Computed values

DFT-PBEsol gives α-quartz GeO₂ (P3₂21, No. 154) (+1.5% uniaxial strain along [1-100], other dimensions held) a mean nearest-neighbour distance of 1.753 angstrom, a shortest Ge–neighbor distance in the first coordination shell of 1.752 angstrom and a first-shell Ge bond distance (max.) of 1.759 angstrom.
PBE+D3(BJ) predicts that NbMo₃S₄Se₄ (P3m1, No. 156) (+4.5% biaxial strain in the (0001) plane, other dimensions held) has a mean nearest-neighbour distance of 2.506 angstrom, a shortest Nb–neighbor distance in the first coordination shell of 2.588 angstrom and a first-shell Nb bond distance (max.) of 2.590 angstrom.
DFT-r2SCAN predicts that Ni₃Ag₂CuSn₂ (Pmm2, No. 25) (+3% biaxial strain in the (001) plane, other dimensions held) has a mean nearest-neighbour distance of 2.648 angstrom, a shortest Ag–neighbor distance in the first coordination shell of 2.765 angstrom and a first-shell Ag bond distance (max.) of 3.155 angstrom.
DFT-PBE predicts that a 2D slab of BiAsSTe₂ has a mean nearest-neighbour distance of 2.848 angstrom, a vertical distance between the top and bottom atoms of 7.030 angstrom, an a-axis length of 4.129 angstrom and an average of the 6 shortest interatomic distances from the As site of 2.932 angstrom.
DFT-PBE predicts that InBO₃ (P2₁/m, No. 11) (on the lattice of LaBO3) has a mean nearest-neighbour distance of 1.543 angstrom and an average of the 12 shortest interatomic distances from the In site of 2.794 angstrom.
DFT-PBEsol predicts that a 2D slab of Cr₃Se₄ has a mean nearest-neighbour distance of 2.500 angstrom, a vertical distance between the top and bottom atoms of 9.030 angstrom, an a-axis length of 3.590 angstrom and a mean first-shell distance at the Cr site of 2.975 angstrom.
DFT-PBE predicts that a 2D slab of BiAsSe₂Te (+1% biaxial strain in its plane) has a mean nearest-neighbour distance of 2.831 angstrom, a vertical distance between the top and bottom atoms of 6.996 angstrom, a shortest Te–neighbor distance in the first coordination shell of 3.004 angstrom and a first-shell Te bond distance (max.) of 3.267 angstrom.
DFT-PBE predicts that YAs (Fm3̄m, No. 225) (on the lattice of YSb) has a mean nearest-neighbour distance of 3.102 angstrom and an average of the 6 shortest interatomic distances from the As site of 3.102 angstrom.
DFT-PBE gives Li2BiAsF12 (P-1) (+1% uniaxial strain along [001], other dimensions held) a mean nearest-neighbour distance of 1.915 angstrom, a shortest Li–neighbor distance in the first coordination shell of 2.007 angstrom and a first-shell Li bond distance (max.) of 2.153 angstrom.
rev-vdW-DF2 predicts that CrPtS4 (P2/m) (+1.5% uniaxial strain along [001], other dimensions held) has a mean nearest-neighbour distance of 2.378 angstrom, a shortest S–neighbor distance in the first coordination shell of 2.373 angstrom and a first-shell S bond distance (max.) of 2.417 angstrom.
DFT-PBE predicts that a sheet of SnSe (on the lattice of PbSe) has a mean nearest-neighbour distance of 2.697 angstrom, a vertical distance between the top and bottom atoms of 2.714 angstrom and an average of the 5 shortest interatomic distances from the Sn site of 3.030 angstrom.
DFT-PBEsol predicts that ordered HgSe₀.₈Te₀.₂ (I4̄m2, No. 119) (+1.5% uniaxial strain along [100], other dimensions held) has a mean nearest-neighbour distance of 2.695 angstrom, a shortest Se–neighbor distance in the first coordination shell of 2.679 angstrom and a first-shell Se bond distance (max.) of 2.692 angstrom.
DFT-PBEsol gives Cd6S3Se2Te (Cm) (-1.5% uniaxial strain along [001], other dimensions held) a mean nearest-neighbour distance of 2.557 angstrom, a shortest Se–neighbor distance in the first coordination shell of 2.601 angstrom and a first-shell Se bond distance (max.) of 2.640 angstrom.
DFT-PBE gives ordered Si₀.₅Ge₀.₂₅Sn₀.₂₅ (Pmm2, No. 25) (-2.4% biaxial strain in the (001) plane, other dimensions held) a mean nearest-neighbour distance of 2.432 angstrom, a shortest Ge–neighbor distance in the first coordination shell of 2.418 angstrom and a first-shell Ge bond distance (max.) of 2.593 angstrom.
DFT-PBEsol predicts that Cr₂AlB₂ MAB phase (+1% biaxial strain in the (100) plane, other dimensions held) has a mean nearest-neighbour distance of 2.020 angstrom, a shortest Cr–neighbor distance in the first coordination shell of 2.156 angstrom and a first-shell Cr bond distance (max.) of 2.180 angstrom.
DFT-PBEsol gives a 2D slab of MgI₂ (+1.6% uniaxial strain in its plane, at right angles to a shortest lattice vector) a mean nearest-neighbour distance of 2.907 angstrom, a vertical distance between the top and bottom atoms of 3.319 angstrom, a shortest I–neighbor distance in the first coordination shell of 2.907 angstrom, a first-shell I bond distance (max.) of 2.932 angstrom and an in-plane transverse strain of -0.395 %.
DFT-PBE gives FeCoPtNi (Pmmm) (+2% biaxial strain in the (001) plane, other dimensions held) a mean nearest-neighbour distance of 2.635 angstrom, a shortest Co–neighbor distance in the first coordination shell of 2.635 angstrom and a first-shell Co bond distance (max.) of 2.646 angstrom.
DFT-PBEsol gives Sn4SeS3 (Pm-3m) (on the lattice of Pb4SeS3) a mean nearest-neighbour distance of 2.975 angstrom and an average of the 6 shortest interatomic distances from the Sn site of 2.975 angstrom.
DFT-PBEsol gives IrNi₅Cu₂Al₈ (Cmmm, No. 65) (+2.4% uniaxial strain along [100], other dimensions held) a mean nearest-neighbour distance of 2.518 angstrom, a shortest Ni–neighbor distance in the first coordination shell of 2.483 angstrom and a first-shell Ni bond distance (max.) of 2.542 angstrom.
rev-vdW-DF2 predicts that SnMoSe₄ (P3m1, No. 156) (on the lattice of SnMoS4) has a mean nearest-neighbour distance of 2.600 angstrom and an average of the 3 shortest interatomic distances from the Se site of 2.602 angstrom.
DFT-PBE gives Y₂Li₂MgSn (P3m1, No. 156) (on the lattice of Y2Ag2MgSn) a mean nearest-neighbour distance of 2.922 angstrom and a mean first-shell distance at the Li site of 3.063 angstrom.
DFT-r2SCAN gives ZrGeO₄ (Pmn2₁, No. 31) (+3% biaxial strain in the (100) plane, other dimensions held) a mean nearest-neighbour distance of 1.981 angstrom, a shortest Zr–neighbor distance in the first coordination shell of 2.058 angstrom and a first-shell Zr bond distance (max.) of 2.233 angstrom.
DFT-PBE predicts that Gd₃SnC (Pm3̄m, No. 221) (on the lattice of Gd3AlC) has a mean nearest-neighbour distance of 2.673 angstrom and an average of the 12 shortest interatomic distances from the Sn site of 3.491 angstrom.
DFT-PBEsol gives HfZrTiN3 (I4mm) (+2.25% biaxial strain in the (100) plane, other dimensions held) a mean nearest-neighbour distance of 2.205 angstrom, a shortest Hf–neighbor distance in the first coordination shell of 2.145 angstrom and a first-shell Hf bond distance (max.) of 2.341 angstrom.
DFT-PBE gives Na₄B₂O₅ (C2/c, No. 15) (+2% biaxial strain in the (100) plane, other dimensions held) a mean nearest-neighbour distance of 1.749 angstrom, a shortest O–neighbor distance in the first coordination shell of 1.374 angstrom and a first-shell O bond distance (max.) of 1.451 angstrom.
rev-vdW-DF2 predicts that MoS2 (P-3m1) (on the lattice of MoSe2) has a mean nearest-neighbour distance of 2.444 angstrom and an average of the 3 shortest interatomic distances from the S site of 2.444 angstrom.
DFT-PBE gives CoNiSi₄ (R3̄m, No. 166) (+4.5% uniaxial strain along [0001], other dimensions held) a mean nearest-neighbour distance of 2.351 angstrom, a shortest Ni–neighbor distance in the first coordination shell of 2.370 angstrom and a first-shell Ni bond distance (max.) of 2.446 angstrom.
DFT-r2SCAN gives a sheet of GeSb2Te4 (+1% uniaxial strain in its plane, at right angles to a shortest lattice vector, other dimensions held) a mean nearest-neighbour distance of 2.972 angstrom, a vertical distance between the top and bottom atoms of 11.09 angstrom, a shortest Te–neighbor distance in the first coordination shell of 2.818 angstrom and a first-shell Te bond distance (max.) of 3.333 angstrom.
DFT-PBE predicts that HfTiGeSi3 (C2) (-2.4% biaxial strain in the (010) plane, other dimensions held) has a mean nearest-neighbour distance of 2.558 angstrom, a shortest Ge–neighbor distance in the first coordination shell of 2.552 angstrom and a first-shell Ge bond distance (max.) of 3.311 angstrom.
DFT-r2SCAN predicts that SnGeO4 (P321) (on the lattice of SnSiO4) has a mean nearest-neighbour distance of 1.802 angstrom and an average of the 4 shortest interatomic distances from the Ge site of 1.734 angstrom.
DFT-PBEsol gives LuHg (Pm3̄m, No. 221) (on the lattice of LaHg) a mean nearest-neighbour distance of 3.327 angstrom and an average of the 8 shortest interatomic distances from the Lu site of 3.327 angstrom.
DFT-PBE gives RhCo2Pt3 (P4/mmm) (+1% uniaxial strain along [100], other dimensions held) a mean nearest-neighbour distance of 2.665 angstrom, a shortest Pt–neighbor distance in the first coordination shell of 2.649 angstrom and a first-shell Pt bond distance (max.) of 2.789 angstrom.